First-principles data

formula, symmetry, case, method, remark, result
KAs, P212121, -, HSE06, -, calculated energy band gap 1.34 eV
Bi3SiS6, P-1, -, HSE06, -, calculated direct band gap 1.54 eV
Ti6Si2B, P-62m, -, PBEsol, -, bulk modulus B_0 160 GPa
HfSbTe (011), Immm, -, the study of adsorption in HSE06+D4 (starting from r2SCAN+rVV10's structures), -, adsorption energy ΔE_H calculated with HSE06+D4 0.48 eV
CuZn2GaSe4, I-4, -, r²SCAN, no self-trapped carrier was found, hole self-trapping energy 0.00 eV
AlB2-type tantalum diboride, P6/mmm, single antimony impurity atom, r²SCAN, -, solution energy of Sb on the Ta site 6.35 eV; enthalpy of solution of Sb substituting for Ta at the solubility limit 6.35 eV; change in supercell volume on replacing one tantalum atom with antimony 8.2 Å3
CdSnAsP, I212121, -, r²SCAN, -, net spin moment 0.00 μB per atom
Zr3Zn, I4/mmm, -, r²SCAN, -, bulk modulus B_0 96 GPa
GdCuS2, P21/c, -, r2SCAN+rVV10, -, volumetric mass density 6.34 g/cm^3; energy relative to competing phases -30 meV/atom; atomization energy per atom 5.26 eV atom⁻¹
Sn16Sb(BF4)7F28 (20-3), Cm, -, r2SCAN+rVV10, -, surface energy 0.19 J m-2
Ba4Nb2O9, P321, -, HSE06, -, calculated energy band gap 5.28 eV
CdI2-type zirconium ditelluride, -, -, r2SCAN+D4, -, bulk modulus B_0 24 GPa
ordered Hf0.0625Ti0.9375N, Im-3m, single hafnium impurity atom, r²SCAN, -, dopant solution energy -2.50 eV; dissolution energy per dopant atom at saturation 0.30 eV; solute misfit volume ΔV 5.1 Å3; solute-vacancy binding energy 0.12 eV
Li2Mg2Ag5, I4/mmm, -, r²SCAN, -, bulk modulus B_0 62 GPa
Ti2In2N, R-3m, -, r²SCAN, -, elastic shear modulus 58 GPa; Young's modulus 148 GPa
ordered ZnSe0.25S0.75, R3m, -, r2SCAN+rVV10, -, formation energy per atom -0.93 eV atom⁻¹
KGeON, Pca21, -, r²SCAN, -, average volume per atom 15.2 Å³ per atom
hexagonal ErGaO3, -, -, r²SCAN, no self-trapped carrier was found, electron self-trapping energy 0.00 eV
La8Sn5Bi (112), I-4, -, r2SCAN+rVV10, -, surface energy 1.05 J m-2
Sr7MgRu8F48, P1, -, r²SCAN, -, volumetric mass density 4.61 g/cm^3; energy relative to competing phases 20 meV/atom; atomization energy per atom 4.50 eV atom⁻¹
ordered Ga0.5Al1.5O3, R-3, -, a fit to the RPA's screening (on r2SCAN's bands), -, range-separation parameter 1.50 Å⁻¹
K2Pd2Sb, R-3m, neutral antimony vacancy (VSb), r²SCAN, -, change in total supercell magnetisation on introducing a vacancy 0.65 Bohr magnetons
Cd2ZnSe2S, Cmc21, neutral selenium vacancy (VSe), r2SCAN+rVV10, -, change in total supercell magnetisation on introducing a vacancy 0.00 Bohr magnetons
delta-dinickel silicide, -, carbon interstitial (C_i), r²SCAN, -, binding energy (BE) of one additional C atom -2.84 eV; V(host + one C atom) − V(host) 8.9 Å3; total magnetic moment of the cell with one extra C atom relative to the pristine cell 0.00 Bohr magnetons